Computed values

Ag1 Bi1 O1 Se1 [P4/nmm], -1.5% biaxial strain in the (110) plane
functional: DFT (LDA)
remark: without LO-TO splitting
highest Γ-point phonon frequency: 433 cm⁻¹

Ti3Mo2 intermetallic [R-3m], +1% biaxial strain in the (0001) plane
functional: HISS
remark: without LO-TO splitting
highest Γ-point phonon frequency: 281 cm⁻¹

B4PNSb2 [R3m]
functional: DFT (r2SCAN)
remark: without LO-TO splitting
highest Γ-point phonon frequency: 962 cm⁻¹

A15 Cr3Pt [Pm-3n], at 6 GPa
functional: DFT-PBEsol
remark: without LO-TO splitting
highest Γ-point phonon frequency: 267 cm⁻¹

BaAgBi intermetallic [P-6m2]
functional: DFT-PBEsol
remark: without LO-TO splitting
highest Γ-point phonon frequency: 137 cm⁻¹

thallium cadmium rhodium iodide (TlCdRhI6) [P312]
functional: DFT-PBEsol
remark: without LO-TO splitting
highest Γ-point phonon frequency: 206 cm⁻¹

I3 Li7 O2 [I4/mmm]
functional: DFT (r2SCAN)
remark: without LO-TO splitting
highest Γ-point phonon frequency: 602 cm⁻¹

Mg1 N1 O1 Sc1 [Pmma]
functional: r2SCAN+D3(BJ)-ATM
remark: without LO-TO splitting
highest Γ-point phonon frequency: 590 cm⁻¹

cesium potassium bromide (CsK2Br3) [P-3m1]
functional: DFT (r2SCAN)
remark: without LO-TO splitting
highest Γ-point phonon frequency: 143 cm⁻¹

SrZn3Al4 intermetallic [P4/mmm]
functional: PET-MAD-S 1.6 (machine-learned potential)
remark: without LO-TO splitting
highest Γ-point phonon frequency: 283 cm⁻¹

stannite Cu2MnSnSe4 [I-42m], +2% biaxial strain in the (001) plane, other dimensions held
functional: DFT-PBEsol
remark: without LO-TO splitting
highest Γ-point phonon frequency: 217 cm⁻¹

Pd7Ir intermetallic [Fm-3m]
functional: HISS
remark: without LO-TO splitting
highest Γ-point phonon frequency: 248 cm⁻¹

cobalt palladium silicide (CoPdSi) [F-43m]
functional: DFT-PBEsol
remark: without LO-TO splitting
highest Γ-point phonon frequency: 378 cm⁻¹

Mg6TiO8 [Fm-3m], +1.5% uniaxial strain along [001]
functional: DFT (r2SCAN)
remark: without LO-TO splitting
highest Γ-point phonon frequency: 669 cm⁻¹

ordered In0.75Al0.25As [P3m1]
functional: DFT (r2SCAN)
remark: without LO-TO splitting
highest Γ-point phonon frequency: 353 cm⁻¹

AgLi2AsS4 [I-42m]
functional: PET-OMAD-S (machine-learned potential)
remark: without LO-TO splitting
highest Γ-point phonon frequency: 402 cm⁻¹